DFT results

Compound & System & Theory & Remark & Result \\
\hline
cyclo[CCHCHCHCHCH] adsorbed on Mo(111) & - & r2SCAN+rVV10//rev-vdW-DF2 & the same calculation in rev-vdW-DF2 missed its lab check & formation energy (against CH4(g) and H2(g)) 5.66 eV \\
RuCl₂(CO)₂ adsorbate on Ru(0001) & - & RPBE//rev-vdW-DF2 & the same calculation in rev-vdW-DF2 missed its lab check & formation energy (against Ru(s), CH4(g), H2O(g), HCl(g) and H2(g)) 1.68 eV \\
Co(CH3N(CH3)CH2CHN(CH3)CH3)Cl adsorbed on Co(0001) & - & optB88-vdW//rev-vdW-DF2 & the same calculation in rev-vdW-DF2 missed its lab check & formation energy (against Co(s), CH4(g), NH3(g), HCl(g) and H2(g)) 3.97 eV \\
SiCl₂I on Ni-terminated δ-Ni₂Si(100), axes b < a < c & - & r2SCAN+rVV10//rev-vdW-DF2 & the same calculation in rev-vdW-DF2 missed its lab check; a bond is so stretched that an adsorbate may be little more than its pieces; some starts fell apart, so it may be short-lived & formation energy (against HCl(g), SiH4(g), HI(g) and H2(g)) -4.77 eV \\
Cl_O defect in a-Ga-Zn-O (Ga/Zn = 1/2) & replacing O that was bonded to Zn at 1.90, 1.92, 1.95 and 2.04 Å, Fermi energy at the conduction band edge, with respect to ½Cl₂ and ½O₂ & HISS & a learned potential made the glass; not checked against measurements; one site in one model; includes a lasting rearrangement of the glass & formation energy (charge +1) 2.17 eV \\
Al(CH₃CH(CH₂)CH₃)* on Al/Rh-terminated RhAl(110) & - & optB88-vdW//rev-vdW-DF2 & the same calculation in rev-vdW-DF2 missed its lab check & formation energy (against Al(s), CH4(g) and H2(g)) 0.73 eV \\
H interstitial near the amorphous Al₂O₃/amorphous InGaZnO₄ interface & amorphous InGaZnO₄ layer, 2.2 Å away from interface 2, bonded to 1 oxygen when the charge is +1 and to 1 indium when it is -1, Fermi level at the top of the valence band of amorphous InGaZnO₄, with respect to H₂ molecules & r2SCAN & one site in one model; not checked against measurements & formation energy (charge +1) -2.22 eV; formation energy (charge -1) 2.72 eV \\
interstitial O near the interfaces of HfO₂ on an interfacial SiO₂ layer on Si(110) & 0.7 Å into the amorphous SiO2 from interface 3, the second interface of SiO2 with HfO2, bonded to 1 Hf + 1 O at charge 0, bonded to 3 Hf at charge -2, Fermi level at the VBM of Si, against O2 molecules & HISS & one site in one model; the defect moves or rebonds away from this site; its depth differs with its charge; not checked against measurements & formation energy (charge -2) -0.47 eV \\
missing O atom near the interface of Al₂O₃ with 4H-SiC(0001) & 0.8 Å into the amorphous Al2O3 from interface 1, the Si face, (0001), of 4H-SiC against Al2O3, at a site bonded to 1 Al + 1 Si, Fermi level at the VBM of 4H-SiC, against O2 molecules & HISS & one site in one model; not checked against measurements & formation energy (charge +1) 4.41 eV \\
HCO adsorbed on Ni/Si-terminated NiSi(010) (axes b < a < c) & - & r2SCAN+rVV10//rev-vdW-DF2 & the same calculation in rev-vdW-DF2 missed its lab check & formation energy (against CH4(g), H2O(g) and H2(g)) 0.70 eV \\
CH2OH adsorbed on Si-terminated IrSi(011) (axes b < a < c) & - & RPBE//rev-vdW-DF2 & the same calculation in rev-vdW-DF2 missed its lab check & formation energy (against CH4(g), H2O(g) and H2(g)) 1.60 eV \\
one extra H2O molecule (intact or dissociated into two OH groups) in amorphous In-Ga-Zn-O (In:Ga:Zn = 1:1:4) & at a site beside a void where it rests at charge 0 as two hydroxyls, with O bonded to Zn at 2.11 Å, In at 2.26 Å, and O bonded to Zn at 1.97 Å, Zn at 2.08 Å, Zn at 2.18 Å, Fermi level at the conduction band minimum, against water vapour & r2SCAN & a learned potential made the glass; not checked against measurements, and a related check on crystals missed; without dispersion; one site in one model; includes a lasting rearrangement of the glass & formation energy (charge 0) -1.14 eV \\
MoCp adsorbed on Si-terminated Mo5Si3(110) & - & RPBE//rev-vdW-DF2 & the same calculation in rev-vdW-DF2 missed its lab check & formation energy (against Mo(s), CH4(g) and H2(g)) 5.44 eV \\
Al(CH3)2ClI adsorbed on Al-terminated θ-CuAl2(001) precovered with 8.2 Cl per nm² & 1.46 nm² cell & RPBE//rev-vdW-DF2 & the same calculation in rev-vdW-DF2 missed its lab check on clean surfaces; the surface itself rearranges; the layer rearranges into a higher form than its reference, and a lower one may exist & formation energy (against Al(s), CH4(g), HCl(g), HI(g) and H2(g)) 0.71 eV; change in adsorption energy from the clean surface (positive if weaker) 2.36 eV \\
Hf(HN(CH3)2)(N(CH3)2)2(NH2) adsorbed on Hf/N-terminated HfN(100) & - & rev-vdW-DF2 & this method missed its lab check; the program warned about an electronic state & formation energy (against Hf(s), CH4(g), NH3(g) and H2(g)) 0.56 eV \\
self-trapped holes (a peroxide at charge +2) in amorphous In-Ga-Zn oxide (In:Ga:Zn = 4:1:1) & on atoms within a few Å of an O site at the top of the valence band, originally bonded to Zn at 1.91 Å, Zn at 1.91 Å, In at 2.12 Å, Fermi level at the conduction band minimum, against the perfect film & r2SCAN & a learned potential made the glass; not checked against measurements, and a related check on crystals missed; one site in one model & formation energy (charge +2) 2.22 eV \\
Al(C2H5)(MeCp) adsorbed on Al/Sc-terminated Al3Sc(111) & - & rev-vdW-DF2 & this method missed its lab check & formation energy (against Al(s), CH4(g) and H2(g)) 6.46 eV \\
F interstitial in an amorphous Ga-Zn mixed oxide (Ga:Zn = 1:5 by moles of metal) & site where it relaxes to a fluoride ion in charge state -1, F coordinated to two Zn atoms at 1.98 and 2.05 Å, E_F at the CBM, relative to ½F₂ & DD-PBE0 & a learned potential made the glass; not checked against measurements; one site in one model & formation energy (charge -1) -4.10 eV \\
V_O near the a-Al₂O₃/a-InGa₃Zn₂O₈ interface & 0.8 Å deep in a-InGa₃Zn₂O₈ from interface 2, bonded to 1 Al and 2 Ga, for E_F at the valence band edge of a-InGa₃Zn₂O₈ and O₂ molecules as the reservoir & HISS & one site in one model; a lower structure may be missing; not checked against measurements & formation energy (charge +2) -3.62 eV \\
an O vacancy holding one H in amorphous InGaZnO4 of low density (5.53 g/cm³) & mean over sites, Fermi level at the conduction band minimum, against ½O2 and ½H2 & r2SCAN & a learned potential made the glass; not checked against measurements & formation energy (charge +1) 3.00 eV \\
adsorbed CHCHCHCHCH on Rh(111) with preadsorbed O at 9.9 atoms/nm² & A = 1.01 nm² & optB88-vdW//rev-vdW-DF2 & the same calculation in rev-vdW-DF2 missed its lab check on clean surfaces; the layer rearranges into a higher form than its reference, and a lower one may exist; the search may have missed a lower arrangement of the layer & formation energy (against CH4(g) and H2(g)) 6.56 eV; change in adsorption energy from the clean surface (positive if weaker) 2.43 eV \\
interstitial F in amorphous In-Zn oxide (In:Zn = 1:5) & at a site where it rests at charge -1 as a fluoride ion, with F bonded to Zn at 1.94 Å, In at 2.31 Å, Fermi level at the conduction band minimum, against ½F2 & HSE06 & a learned potential made the glass; not checked against measurements; one site in one model & formation energy (charge -1) -3.34 eV \\
an O vacancy near the interface of Al2O3 on Al0.25Ga0.75N(0001) & 1.1 Å into the amorphous Al2O3 from interface 2, the N face, (000-1), of Al0.25Ga0.75N against Al2O3, at a site bonded to 3 Al, Fermi level at the VBM of Al0.25Ga0.75N, against O2 molecules & r2SCAN & one site in one model; a nearby site is lower; a lower state of another sort isn't counted; a lower structure may be missing; not checked against measurements & formation energy (charge +2) 3.90 eV \\
fluorine incorporated in place of oxygen in an amorphous oxide of In, Ga and Zn in the atomic ratio 2:2:1 & O position with first-shell In at 2.05, 2.07, 2.14 Å in the undefected host, E_F at the CB minimum, (1/2)F₂ and (1/2)O₂ as energy references & HSE06 (relaxed in HSE06) & a learned potential made the glass; not checked against measurements; one site in one model & formation energy (charge +1) -0.99 eV \\